Task: estimate the MACE-MPA-0 (machine-learned potential) result for cubic ordered Sr₀.₂₅Ca₀.₇₅O (No. 215).
Answer: bulk modulus 68 GPa

Q: What does DFT-r2SCAN give for tetragonal MgK₂ZnH₅F (No. 107)?
A: The energy of formation is -0.7 eV per atom.

Task: estimate the r²SCAN+D3(BJ)-ATM result for ZnTe (zinc telluride) ([001]–[110] shear strain: +1.5%).
Answer: static permittivity 10
In the lab, unstrained ZnTe (zincblende, F-43m) shows a static permittivity of 10.1 (single crystal).

Q: What does OFR2 give for tetragonal TlAlS₂ (No. 119) (cell parameters taken from KAlS₂)?
A: The calculated smallest direct gap is 2.379 eV.

Q: What does DFT-r2SCAN give for tetragonal Mg₂AuGaSe₄ (No. 121) (P = 2 GPa)?
A: The volume is 25 Å³ per atom.

Task: estimate the rVV10 result for trigonal Sn₃S₂Se₄ (No. 156).
Answer: hole mass (harmonic mean over directions) 0.635 m_e, shear modulus (Hill average) 17.90 GPa, Young's modulus (Hill average) 45.92 GPa, elastic constant C11 98.26 GPa and elastic constant C12 29.94 GPa

Q: What does DFT-r2SCAN give for TiGeN2O (Cc)?
A: The mean electron mass is 2.15 electron masses.

Task: estimate the DFT-HSE06 result for rhombohedral GaAl₃BAs₅ (No. 160).
Answer: calculated smallest direct gap 0.967 eV

Q: What does DFT-r2SCAN give for tetragonal Ta₄CoSi (No. 97)?
A: The density of states within about 0.2 eV of the Fermi level is 0.852 states/eV per atom.

Q: What does DFT-PBEsol give for Al3PSb2 (Imm2)?
A: The energy of formation is -0.2 eV per atom.

Task: estimate the DFT-r2SCAN result for tetragonal ordered Sn₀.₅Si₀.₅O₂ (No. 82) (P = 2.5 GPa).
Answer: volume 16 Å³ per atom

Q: What does DFT-PBEsol give for Sc3Ru2Al (P4/mmm)?
A: The resistivity times mean free path, ρλ (in the basal plane) is 9.946 10⁻¹⁶ Ω m², the resistivity times mean free path, ρλ (along c) is 15.12 10⁻¹⁶ Ω m², the Poisson's ratio (Hill average) is 0.285, the longitudinal speed of sound in a polycrystal is 5.810 km/s, the transverse speed of sound in a polycrystal is 3.188 km/s and the elastic Debye temperature is 411.7 K.

Task: estimate the DFT-r2SCAN result for orthorhombic Rb₂NbSeBr₃F₂ (No. 42).
Answer: lowest optical phonon at the zone centre (negative if imaginary) -26.42 cm⁻¹, mean electronic relative permittivity 3.115 and long-wavelength refractive index (mean over directions) 1.765

Task: estimate the DFT-r2SCAN result for cubic LiYPdPb (No. 216).
Answer: density 8.655 g/cm³, mean distance to the nearest neighbour 2.944 Å, lattice constant a 6.799 Å and mean distance from the Pb site to its 8 nearest neighbours 2.944 Å

Task: estimate the vdW-DF-C09 result for orthorhombic CuSiO₃ (copper(II) metasilicate) (No. 51) (-0.5% isotropic strain within the (001) plane) (remark: not the ground state).
Answer: net moment 0.2 μB per atom

Q: What does DFT-PBEsol give for rhombohedral MgBiO₃ (No. 148) (remark: doubtful)?
A: The static permittivity is 22.

Task: estimate the vdW-DF3-opt1 result for tetragonal Hg₄SSeTe₂ (No. 121).
Answer: energy of formation -0.1 eV per atom

Task: estimate the DFT-PBEsol result for tetragonal MgCdZn₂S₄ (No. 121).
Answer: energy of formation -0.9 eV per atom

Q: What does SevenNet-0 (machine-learned potential) give for orthorhombic LuPdP (No. 38)?
A: The highest zone-centre vibration of the computed cell is 317.8 cm⁻¹.

Q: What does vdW-DF-C09 give for trigonal SbS (No. 164) ([112̄0]–[0001] shear strain: +2.25%)?
A: The energy relative to the unstrained cell is 1.440 meV/atom and the shear stress is 0.840 GPa.

Q: What does DFT-PBEsol give for Li2AlIrO4 (P2/m)?
A: The static permittivity is 18.

Q: What does PET-OMat-S (machine-learned potential) give for rhombohedral MgSiO₃ (magnesium metasilicate) (No. 155)?
A: The bulk modulus is 202 GPa.
Experimentally, MgSiO3 (perovskite, Pnma) has a bulk modulus of 254 GPa (K' fixed at 4, high-pressure X-ray diffraction).

Task: estimate the DFT-HSE06 result for ZnSe (R3m).
Answer: calculated band gap 2.5 eV
When ZnSe (cubic, F-43m) is measured, the band gap is 2.67 eV (300 K).

Q: What does DFT-r2SCAN give for β-SrGeP₂O₈ (uniaxial ε_[010] = +1%, ε⊥ = 0)?
A: The static permittivity is 11.